Q: What does GFN1-xTB (tight binding) give for trigonal In3P2As (P3m1) (P3m1 ordering, 17% unlike pairs)?
A: The volume is 27 Å³ per atom.

Task: estimate the PBEsol+D3(BJ) result for PbHgSSe (R3m) (at 4 GPa).
Answer: theoretical band gap 0.0 eV